Computed values

Al3B3P4As2 (Cm, No. 8), Ni substitutional on Al (NiAl) (site 1 of 3), substituted fraction x = 1/6 by HLE17 → calculated widest gap in the density of states around EF 0.343 eV, calculated energy separation between the highest filled and lowest empty states 0.000 eV
V3Mo4 (R-3, No. 148), Hf substitutional on Mo (Hf_{Mo}) (next to 2 Mo and 6 V), substituted fraction x = 1/16 by OFR2 (remark: doubtful: it includes the strain energy of another functional's geometry) → energy of substitution 0.72 eV
LaZn2GaGe (Imm2, No. 44), (100) slab, thickness t = 8.5 Å by SG4 → calculated energy gap 0.00 eV
La4Rh3 (I-43d, No. 220), neutral Rh vacancy (VRh), Rh-rich limit, 28-atom supercell by GGA-PBEsol → defect formation enthalpy ΔHf 1.13 eV
Sc6Ga2N (Fm-3m, No. 225) by r²SCAN → N(E) within ~0.4 eV of EF 0.860 states/eV per atom
NiS6F2 (C2/m, No. 12), free-standing 2D crystal, 1L nanosheet by LDA (remark: not the ground state; doubtful: it includes the strain energy of another functional's geometry) → formation enthalpy -0.46 eV per atom
L12 CrCo3 (Pm-3m) by PBEsol+DMFT → largest local d moment surviving at long times in the paramagnet 0.815 μB, maximum equal-time d-shell moment 2.257 μB, m*/m_band 1.749
IrCo4Ag3 (P3m1, No. 156), (11-20) slab, thickness t = 6.7 Å by r2SCAN+rVV10 → N(E) within ~0.2 eV of EF 0.574 states/eV per atom, spin polarization near the Fermi level -46.14 %, maximum local spin moment 2.204 μB